Computed values

formula, space group, case, functional, remark, theoretical band gap Eg [eV], lab value
BeHg4Se5, I-4, -, r²SCAN+D4, doubtful: the gap is so narrow that the bands may be crossed or inverted, 0.12, -
Cu2ZnZrSe4, I-42m, +1.5% shear strain between [001] and [100], GLLB-SC, -, 1.94, -
RbY2CsS4, P-6m2, -, DD-r²SCANH, -, 4.04, -
K2GaCoO4, Pm, on the lattice of K2AuCoO4, hybrid DFT (HSE06), -, 3.80, -
Hf2FeZn3, R-3m, -, PBEsol+DMFT, -, 0.00, -
Sr2CuN2, I4/mmm, -, OFR2, -, 0.00, -
NdNi4Cd, F-43m, -, hybrid DFT (HSE06), -, 0.00, -
Ba2Ag5LaSe5S, Cm, -, r²SCAN+rVV10, -, 1.45, -
Nb4Mn, I4/m, "+3% biaxial strain in the (001) plane, other dimensions held", r²SCAN+rVV10, -, 0.00, -
V4NiPd, Cmmm, -1.5% biaxial strain in the (001) plane, hybrid DFT (HSE06), -, 0.00, -
2H-carborundum, -, +2.25% shear strain between [11-20] and [1-100], PBEsol+D3(BJ), -, 2.00, "unstrained SiC (2H, P63mc): band gap 3.2 eV"
PtP2, C2/c, -, HSEsol, -, 0.57, -
aluminium nitride, Fm-3m, -, SCAN+rVV10, -, 5.55, "AlN (phase not stated): band gap 6.2 eV (extrapolated to 0 K, Varshni fit)"
SnW4S3Se7, P3m1, -, hybrid DFT (HSE06), -, 0.00, -
Pt3RhCu2Al6, I4mm, +1% biaxial strain in the (001) plane, hybrid DFT (HSE06), -, 0.00, -
BaCd2Ge2, Fmmm, -, DFT-PBEsol, -, 0.00, -
Ni2AuAg, Fm-3m, -, GAM, -, 0.00, -
RbK4F5, C2/m, -, DFT-PBEsol, -, 6.04, -
ordered HgGa0.5Al0.5, C2/m, -, hybrid DFT (HSE06), -, 0.00, -
AlB3N4, P-4m2, +1.2% biaxial strain in the (001) plane, hybrid DFT (HSE06), -, 4.79, -
Zr2Te3SeCl4, Cm, +1.5% shear strain between [100] and [010], DFT-PBEsol, doubtful: it relaxed to a cell whose proportions differ from the given one's by over 8%, 0.30, -
Hf4W, I4/m, -, HSEsol, -, 0.00, -
BeMn3S4, Cm, -, hybrid DFT (HSE06), -, 3.65, -
GeS, Cmc21, -, PBE0, -, 2.02, "GeS (orthorhombic, Pnma): band gap 1.8 eV"
Y2Ni2Ga, Immm, -1.5% biaxial strain in the (001) plane, DFT (r2SCAN), -, 0.00, -
LaHfP2, R-3m, on the lattice of SrHfP2, hybrid DFT (HSE06), -, 0.00, -
Mo6IrPt, Pm-3, -, hybrid DFT (HSE06), -, 0.00, -
Hg2Cd3S4Se, R3m, -, hybrid DFT (HSE06), -, 0.77, -
zinc-blende indium mononitride, -, +2% uniaxial strain along [110], HSEsol, -, 0.32, "unstrained InN (zincblende, F-43m): band gap 0.61 eV (direct)"
LaAgZnIn, F-43m, -, hybrid DFT (HSE06), -, 0.00, -
trilithium nitride, Pm-3m, -1.5% uniaxial strain along [001], r²SCAN0, -, 2.60, unstrained Li3N (P6/mmm): band gap 2.2 eV (300 K)
AuBiS2, R-3m, -, QSGW, -, 1.62, -